In the lab, TiSi (Pnma) shows a formation enthalpy of -39.2 kcal/mol, or -0.85 eV/atom (orthorhombic). We ran PET-OMat-S (machine-learned potential) on FeB-type TiSi (space group Pnma) and found that its heat of formation is -0.77 eV atom⁻¹.
We ran PET-OMat-S (machine-learned potential) on CsLiAu₂S₂ (space group C2/m) and found that its heat of formation is -0.79 eV atom⁻¹.